DFT results

1. orthorhombic Sn₂BiSbSe₅ (#36): hybrid DFT (HSE06) (remark: doubtful: the gap is so narrow that the bands may be crossed or inverted) calculated minimum direct energy gap 0.450 eV